| compound | system | method | remark | initial-state term of ΔE_B(Hf 4f) (defective minus perfect crystal) [eV] |
|---|---|---|---|---|
| monoclinic HfO2 | sulfur–fluorine complex (SO–FO), charge -1, on the O site with 3 Hf at 2.04 to 2.14 Å, atom: Hf with 5 O at 2.12 to 2.21 Å, 1 F at 2.36 Å and 1 S at 2.36 Å, 2.2 Å from the defect | r²SCAN ΔSCF | such values missed their lab check, which had only other elements; the frozen core may make Hf's shifts 10 to 20% too large | -0.73 |